At the HSE level, the (001) surface of clinopyroxene CaZnGe2O6 in C2/c (10.5 Å film) shows a conduction band minimum below the vacuum level of 3.01 eV. At the vdW-DF-cx level, a (0 1 0)-oriented surface of Cd₃Se₂Te in Cc, monoclinic (film thickness 7.6 Å) shows a conduction band minimum below the vacuum level of 4.34 eV. At the r²SCAN level, a (0 1 0)-oriented surface of ScNiGe in Pnma, orthorhombic (film thickness 4.0 Å) shows a conduction band minimum below the vacuum level of 4.04 eV. According to r²SCAN, a (0 1 0)-oriented surface of ordered CdS₀.₇₅Te₀.₂₅ in Cm, monoclinic (film thickness 8.5 Å) has a conduction band minimum below the vacuum level of 3.97 eV. According to DFT-LDA, a (1 0 0)-oriented surface of MgCd₂S₂Se in Imm2, orthorhombic (film thickness 6.2 Å) has a conduction band minimum below the vacuum level of 4.28 eV. At the BEEF-vdW level, a sheet of ordered Sn₀.₅Ge₀.₅Se₂ in P2₁/m, monoclinic (layer count 2) shows a conduction band minimum below the vacuum level of 5.78 eV. At the r²SCAN+rVV10 level, a neutral V_Mo center in a sheet of CoTeMoO₆ (36-atom supercell) (remark: not the ground state; doubtful) shows a conduction band minimum below the vacuum level of 4.89 eV. According to r²SCAN, a (0 1 0)-oriented surface of CsCNSe in Pnma, orthorhombic (film thickness 9.5 Å) has a conduction band minimum below the vacuum level of 1.03 eV.